First-principles data

the third intermediate in the aqueous cleavage of the Si-O bond of SiF3-OSiH3 (a cluster model of SiO2) by F⁻, 3 further explicit waters, etchant at 1 mol/L, associative path; at this point: adduct; ωB97M-V/SMD//B3LYP-D4; Si-O Wiberg bond order (bond to the leaving group) 0.34; intrinsic atomic orbital charge on the central Si 1.98 e; intrinsic atomic orbital charge on the leaving O -0.84 e
aqueous Si(OH)2-O in the ring Si(OH)2O(SiH2O)3, before any attack on the bond shown by the dash; ωB97M-V/SMD//B3LYP-D4; Si-O Wiberg bond order (bond to the leaving group) 0.71; intrinsic atomic orbital charge on the central Si 1.97 e; intrinsic atomic orbital charge on the leaving O -1.02 e; HOMO energy -10.744 eV; LUMO energy (may be a diffuse state) 0.690 eV
the third intermediate in the aqueous cleavage of the Si-O bond of SiF3-OSiF3 (a cluster model of SiO2) by HF2⁻, 3 further explicit waters, etchant at 1 mol/L, associative path; at this point: adduct; ωB97M-V/SMD//B3LYP-D4; Si-O Wiberg bond order (bond to the leaving group) 0.63; intrinsic atomic orbital charge on the central Si 2.07 e; intrinsic atomic orbital charge on the leaving O -1.02 e
first transition state in the aqueous cleavage of the Si-O bond of SiF-O at a corner of the cage Si4O6, whose other corners bear H (a cluster model of SiO2) by acid hydrolysis with H3O⁺, 3 further explicit waters, etchant at 1 mol/L, associative path; at this point: Si-O forms and H transfer; ωB97M-V/SMD//B3LYP-D4; Si-O Wiberg bond order (bond to the leaving group) 0.69; intrinsic atomic orbital charge on the central Si 1.96 e; intrinsic atomic orbital charge on the leaving O -1.01 e; Si-O Wiberg bond order (forming bond) 0.19
the second transition state in the aqueous cleavage of the Si-O bond of SiF3-OSiH3 (a cluster model of SiO2) by NH2O⁻, 3 further explicit waters, etchant at 1 mol/L, associative path; at this point: Si-O forms and H transfer; ωB97M-V/SMD//B3LYP-D4; Si-O Wiberg bond order (bond to the leaving group) 0.67; intrinsic atomic orbital charge on the central Si 1.97 e; intrinsic atomic orbital charge on the leaving O -1.03 e; Si-O Wiberg bond order (forming bond) 0.10
third transition state in the aqueous cleavage of the Si-O bond of Si(OH)2-O in the ring Si(OH)2O(SiH2O)2 (a cluster model of strained SiO2) by H3PO4, 3 further explicit waters, etchant at 1 mol/L, associative path; at this point: Si-O breaks and 2 H transfers; ωB97M-V/SMD//B3LYP-D4; Si-O Wiberg bond order (bond to the leaving group) 0.36; intrinsic atomic orbital charge on the central Si 1.88 e; intrinsic atomic orbital charge on the leaving O -0.91 e
third intermediate in the aqueous cleavage of the Si-O bond of Si(NH2)2(OH)-OSiH3 (a cluster model of silicon oxynitride) by HF, 3 further explicit waters, etchant at 1 mol/L, associative path; at this point: adduct; ωB97M-V/SMD//B3LYP-D4; Si-O Wiberg bond order (bond to the leaving group) 0.67; intrinsic atomic orbital charge on the central Si 1.85 e; intrinsic atomic orbital charge on the leaving O -1.03 e
third transition state in the aqueous cleavage of the Si-O bond of Si(OH)3-OSiH3 (a cluster model of SiO2) by water, 6 further explicit waters, in pure water, associative path; at this point: Si-O breaks; ωB97M-V/SMD//B3LYP-D4; Si-O Wiberg bond order (bond to the leaving group) 0.24; intrinsic atomic orbital charge on the central Si 1.90 e; intrinsic atomic orbital charge on the leaving O -0.86 e